First-principles data

compound & symmetry & system & theory & remark & solution energy E$_{sol}$ excluding zero-point energy [eV] & solution energy including r2SCAN zero-point energy [eV] \\
\hline
TiSi2 & Cmcm & interstitial S, most stable site, S taken from H2S with release of H2 & PBEsol on rescaled r²SCAN geometries & not checked against measurements & 4.73 & 4.67 \\